- Ca2PdAu3Al2 (P3m1): vdW-DF3-opt2 density of states within about 0.2 eV of the Fermi level 0.471 states/eV per atom
- Pt2S2SeTe (P21/m), at 1 GPa: rMS-RPBEl density of states within about 0.4 eV of the Fermi level 0.230 states/eV per atom